{"formula": "Ca2Si3GeO10", "sg": "P-1", "xc": "r2SCAN+rVV10", "energy of mixing from CaGe2O5 and CaSi2O5 in the C2/c structure [meV/atom]": -18.15}